Cs3IrF6 (space group C2/m, No. 12)
functional: r2SCAN
electron effective mass mn* (density of states): 7.7 m₀
effective density of states in the conduction band at 300 K: 5.4e+20 per cm³
energy separation to the next conduction band: 0.00 eV
mh* (DOS): 33 m₀
300 K effective density of valence-band states NV: 4.7e+21 per cm³
energy separation between the two highest valence bands: 0.00 eV

C10H10Li2O8S2 (space group P21/c, No. 14)
functional: r2SCAN+rVV10
electron effective mass mn* (density of states): 5.2 m₀
effective density of states in the conduction band at 300 K: 3e+20 per cm³
energy separation to the next conduction band: 0.00 eV
mh*: 3.5 m₀
mh* (DOS): 4.0 m₀
300 K effective density of valence-band states NV: 2e+20 per cm³

CsKHfSe3 (space group C2/c)
functional: r2SCAN+rVV10
electron effective mass mn* (density of states): 2.4 m₀
effective density of states in the conduction band at 300 K: 9.5e+19 per cm³
energy separation to the next conduction band: 0.40 eV
mh*: 1.2 m₀
mh* (DOS): 2.4 m₀
300 K effective density of valence-band states NV: 9.1e+19 per cm³

CsTlPu2Cl8 (space group P2/m, No. 10)
functional: r2SCAN+rVV10
electron effective mass mn* (density of states): 21 m₀
effective density of states in the conduction band at 300 K: 2.4e+21 per cm³
separation between the lowest conduction band and the next one of the same spin: 0.16 eV
mh* (DOS): 29 m₀
300 K effective density of valence-band states NV: 3.9e+21 per cm³
ΔE to next VB (same spin): 0.08 eV

Na3Cr4F12 (space group R-3, No. 148)
functional: r2SCAN+U
electron effective mass mn* (density of states): 4.8 m₀
effective density of states in the conduction band at 300 K: 2.7e+20 per cm³
separation between the lowest conduction band and the next one of the same spin: 0.00 eV
absolute energy difference between the majority- and minority-spin conduction band edges: 1.42 eV
mh*: 3.9 m₀
mh* (DOS): 5.2 m₀

palladium(II) fluorosulfate (PdS2O6F2) (space group P-3, No. 147)
functional: r2SCAN+rVV10
electron effective mass mn* (density of states): 26 m₀
effective density of states in the conduction band at 300 K: 3.3e+21 per cm³
separation between the lowest conduction band and the next one of the same spin: 0.00 eV
absolute energy difference between the majority- and minority-spin conduction band edges: 3.09 eV
mh*: 3.0 m₀
mh* (DOS): 6.5 m₀

KCoIrCl6 (space group C2, No. 5)
functional: r2SCAN+U+rVV10
electron effective mass mn* (density of states): 23 m₀
effective density of states in the conduction band at 300 K: 2.7e+21 per cm³
separation between the lowest conduction band and the next one of the same spin: 0.25 eV
absolute energy difference between the majority- and minority-spin conduction band edges: 0.27 eV
mh*: 5.5 m₀
mh* (DOS): 5.0 m₀

gadolinium pyrogermanate (Gd2Ge2O7) (space group P41212, No. 92)
functional: r2SCAN
electron effective mass mn* (density of states): 0.49 m₀
effective density of states in the conduction band at 300 K: 8.5e+18 per cm³
separation between the lowest conduction band and the next one of the same spin: 0.58 eV
mh*: 8.2 m₀
mh* (DOS): 10 m₀
300 K effective density of valence-band states NV: 8.5e+20 per cm³

Rb3Nd2DySe6 (space group C2/m, No. 12)
functional: r2SCAN+rVV10
electron effective mass mn* (density of states): 1.3 m₀
effective density of states in the conduction band at 300 K: 3.8e+19 per cm³
energy separation to the next conduction band: 0.30 eV
mh*: 0.76 m₀
mh* (DOS): 1.4 m₀
300 K effective density of valence-band states NV: 4.3e+19 per cm³

ordered Cd0.75Zn0.25O (space group Cmmm, No. 65)
functional: r2SCAN
electron effective mass mn* (density of states): 0.17 m₀
effective density of states in the conduction band at 300 K: 1.8e+18 per cm³
energy separation to the next conduction band: 4.37 eV
mh*: 0.87 m₀
mh* (DOS): 2.0 m₀
300 K effective density of valence-band states NV: 6.8e+19 per cm³

RhAsP (space group P21/c, No. 14)
functional: r2SCAN
electron effective mass mn* (density of states): 4.2 m₀
effective density of states in the conduction band at 300 K: 2.2e+20 per cm³
energy separation to the next conduction band: 0.00 eV
mh*: 0.31 m₀
mh* (DOS): 0.89 m₀
300 K effective density of valence-band states NV: 2.1e+19 per cm³

Cu2(SO4)3 (space group C2/c, No. 15)
functional: r2SCAN
electron effective mass mn* (density of states): 6.5 m₀
effective density of states in the conduction band at 300 K: 4.2e+20 per cm³
energy separation to the next conduction band: 0.00 eV
mh*: 42 m₀
mh* (DOS): 30 m₀
300 K effective density of valence-band states NV: 4.2e+21 per cm³